1. ZrSn3Se8 (space group P-3m1, #164), two-dimensional crystal, 1 layer: DFT-LDA IP 6.15 eV
2. GeBi2Te4 (space group R-3m, #166), two-dimensional crystal, 2 layers: r2SCAN meta-GGA IP 4.99 eV
3. ordered PtSTe0.25Se0.75, two-dimensional crystal: r2SCAN meta-GGA (remark: doubtful) IP 6.58 eV
4. ordered InSe0.5S0.5 (space group R3m, #160), two-dimensional crystal, 4 layers: HSE06@PBE (remark: doubtful) IP 6.31 eV
5. CuPt-ordered InAs0.5Sb0.5, (11-20) surface plane, 4.5 Å film: DFT (PBE) IP 4.95 eV
6. CuTaS3 (space group Pnma), (001) surface, 5.8 Å film: DFT (PBEsol) IP 5.45 eV
7. WSSe (space group P-3m1, #164), two-dimensional crystal, 1 layer: HSE06 hybrid DFT (remark: doubtful) IP 6.18 eV
8. wurtzite GaSb (space group P63mc), (10-10) surface, 14.9 Å film: DFT (PBEsol) IP 4.44 eV [experimental value: GaSb (F-43m): ionisation energy 4.71 eV (photothreshold)]
9. Ti4S2Te5Se, sheet: DFT-LDA (remark: doubtful) IP 5.01 eV
10. cadmium telluride, (110) surface plane, 11.5 Å film: DFT (PBEsol) IP 5.24 eV [experimental value: ionisation energy 5.78 eV ((110) face, photothreshold)]
11. ordered Ba0.5Ca0.5BiS2F, two-dimensional crystal: DFT-LDA IP 5.60 eV
12. Al2AsBi (space group P3m1, #156), (11-20) surface plane, 8.6 Å film: DFT (PBE) IP 4.70 eV
13. ordered Ba0.5Sr0.5Hf0.5Zr0.5O3 (space group I-4, #82), (100) surface plane, 11.7 Å film: revTPSS IP 5.76 eV
14. ordered Ga0.5Al0.5N (space group P3m1, #156), (11-20) surface plane, 7.9 Å film: DFT-LDA IP 6.00 eV
15. bulk Janus 3R-MoSSe, two-dimensional crystal, 4 layers: PBE+D3(BJ) (remark: doubtful) IP 3.60 eV
16. GeSi2N4 (space group P21/m, #11), (010) surface plane, 7.4 Å film: revTPSS IP 5.84 eV